Computed values

Crystal; Case; Functional; Remark; Result
aminated monoclinic-phase HfO2(001) surface with 3.8 nm⁻² bridging NH2 plus 3.8 nm⁻² bridging OH; "band of the bend of OH bonded to two Hf (the higher in wavenumber of 2 such; one mode per cell) at the reacting site after the step N-H* + SiMe3(NMe2) → N-SiMe3* + HNMe2, cell area 1.1 nm²"; DFT-PBEsol; "not checked against measurements; the product may have lower forms"; surface-normal component of the infrared intensity per cell 0.3 km/mol
clean (111) surface of iridium; "band of the in-plane vibration of H bonded to three Ir (the lower in wavenumber of 2 such; one mode per cell) at the reacting site after the step SiHMe3 → SiMe3* + H*, cell area 1.0 nm²"; DFT-PBEsol; "not checked against measurements; the product may have lower forms"; surface-normal component of the infrared intensity per cell 0.0 km/mol
β-Si3N4(0001) with 6.0 NH2 and 6.0 NH per nm²; band of the rock of NH2 bonded to Si (2 modes per cell) at the reacting site after the step N-H* + SiPh(OMe)3 → N-SiPh(OMe)2* + MeOH, 1.5 nm² cell; rev-vdW-DF2; "not checked against measurements; the product may have lower forms"; surface-normal component of the infrared intensity per cell 18 km/mol
bare Cu(110); "band of the rock of CH3 bonded to N (mixed with the antisymmetric N-C stretch of CH3 bonded to N; the 4th highest in wavenumber of 4 such; one mode per cell) at the reacting site after the step SiMe3(NMe2) → SiMe3* + NMe2*, 1.1 nm² cell"; rev-vdW-DF2; "not checked against measurements; the product may have lower forms"; surface-normal component of the infrared intensity per cell 0.0 km/mol
Si(001)-(2×1):H surface; "band of the bend of H bonded to Ge and Si (mixed with the bend of GeH bonded to two Si; the lower in wavenumber of 2 such; one mode per cell) at the reacting site after the step H* + H* → H2(g) (with both atoms from the first of two neighbouring top atoms that aren't dimerised (SiH-H and GeH-H); each site atom also has an outer H), cell area 2.4 nm²"; r2SCAN+rVV10; "not checked against measurements; the product may have lower forms"; surface-normal component of the infrared intensity per cell 0.0 km/mol
bare (0001) surface of α-Al2O3; "band of the symmetric Si-C stretch of CH3 bonded to Si (mixed with the Al-O stretch of O bonded to three Al and Si; one mode per cell) at the reacting site after the step SiMe3Cl → SiMe3* + Cl*, cell area 1.4 nm²"; DFT-PBEsol; "not checked against measurements; other bonds also changed, which the equation doesn't show; the product may have lower forms; less sure, as it couples to atoms that were held; rough, from few k-points"; IR intensity per cell summed over both in-plane directions 14 km/mol
(10-10) surface of AlN with one OH group bonded to each outermost aluminum and one hydrogen atom to each outermost nitrogen; "band of the antisymmetric Hf-N stretch of N bonded to two C and Hf (mixed with the rock of CH3 bonded to N; skeletal bend at N bonded to two C and Hf; 2 modes per cell) at the reacting site after the step O-H* + Hf(NMe2)4 → O-Hf(NMe2)3* + HNMe2, cell area 0.9 nm²"; DFT-PBEsol; "not checked against measurements; the product may have lower forms; rough, from few k-points"; IR intensity per cell summed over both in-plane directions 190 km/mol
hydroxylated bixbyite In2O3(111), with 3.4 bridging OH per nm²; "band of the Hf-O stretch of O bonded to Hf and three In (mixed with the symmetric In-O stretch of O bonded to Hf and three In; one mode per cell) at the reacting site after the step O-H* + HfCl4 → O-HfCl3* + HCl, 1.8 nm² cell"; rev-vdW-DF2; "not checked against measurements; noisy force constants; the product may have lower forms"; surface-normal component of the infrared intensity per cell 110 km/mol
amorphous SiO2 with 4.1 OH per nm²; "band of the N-C stretch of CH2 bonded to C and N (mixed with the rock of CH3 bonded to C; C-C stretch of CH3 bonded to C; the lower in wavenumber of 2 such; one mode per cell) at the reacting site before the step (O)2Hf(NEtMe)2* + H2O → (O)2Hf(NEtMe)(OH)* + HNEtMe (earlier: Hf(NEtMe)4 binds at O-H and loses NEtMe as HNEtMe, then the grafted group loses NEtMe as HNEtMe to another O-H), 1.5 nm² cell"; DFT-PBEsol; "not checked against measurements; one small patch, and a learned potential made the glass"; surface-normal component of the infrared intensity per cell 15 km/mol
clean (0001) surface of ruthenium; "band of the antisymmetric deformation of CH3 bonded to Ru and Si (the lower in wavenumber of 2 such; 2 modes per cell) at the reacting site before the step Cl* + SiMe3* → SiMe3Cl (earlier: SiMe3Cl dissociates at its bond to Cl), cell area 1.0 nm²"; DFT-PBEsol; not checked against measurements; surface-normal component of the infrared intensity per cell 0.2 km/mol
clean (110) surface of tungsten; "band of the C-C stretch of CH bonded to two C and Ru (the lower in wavenumber of 2 such; one mode per cell) at the reacting site after the step RuCp2 → Ru(C5H5)* + C5H5*, cell area 1.1 nm²"; DFT-PBEsol; "not checked against measurements; the product may have lower forms"; surface-normal component of the infrared intensity per cell 2.4 km/mol
Si0.5Ge0.5(100), with OH on each dimer's Si and H on its Ge, on alternate sides of the row; "band of the rock of CH3 bonded to N (the 3rd highest in wavenumber of 3 such; 6 modes per cell) at the reacting site after the step O-H* + Hf(NMe2)4 → O-Hf(NMe2)3* + HNMe2, 1.2 nm² cell"; DFT-PBEsol; "not checked against measurements; one random arrangement of the alloy; the product may have lower forms; rough, from few k-points"; IR intensity per cell summed over both in-plane directions 5.4 km/mol
bare hexagonal La2O3(0001); band of the antisymmetric Mo-O stretch of O bonded to La and Mo (2 modes per cell) at the reacting site after the step MoO2Cl2 → MoO2Cl* + Cl*, 1.2 nm² cell; r2SCAN+rVV10; "not checked against measurements; the product may have lower forms"; surface-normal component of the infrared intensity per cell 0.9 km/mol
Ge(111) with a full monolayer of H in on-top sites; band of the bend of GeH bonded to three Ge (18 modes per cell), cell area 1.2 nm²; r2SCAN+rVV10; not checked against measurements; surface-normal component of the infrared intensity per cell 0.0 km/mol
OH-terminated amorphous InGaZnO4 (6.9 OH nm⁻²); "band of the bend of NH bonded to C and Si (the lower in wavenumber of 2 such; one mode per cell) at the reacting site before the step O-H* + O-SiH2(NHtBu)* → (O)2SiH2* + tBuNH2 (earlier: SiH2(NHtBu)2 binds at O-H and loses NHtBu as tBuNH2), cell area 1.2 nm²"; rev-vdW-DF2; "not checked against measurements; one small patch, and a learned potential made the glass"; surface-normal component of the infrared intensity per cell 0.8 km/mol
clean GaN(10-10) slab; "band of the antisymmetric Ga-N stretch of N bonded to three Ga and Hf (mixed with the skeletal bend at Ga bonded to four N; the 3rd highest in wavenumber of 3 such; 3 modes per cell) at the reacting site after the step Hf(NMe2)4 → Hf(NMe2)3* + NMe2*, cell area 1.0 nm²"; rev-vdW-DF2; "not checked against measurements; the product may have lower forms"; surface-normal component of the infrared intensity per cell 3.9 km/mol